Simulation summary

With hybrid DFT (HSE06), we obtain for ordered KI1.5Br0.5 in C2/m (remark: doubtful: the cell and its end members may not have kept one structure) an energy of mixing from KBr2 and KI2 in the C2/m structure of 58.94 meV/atom.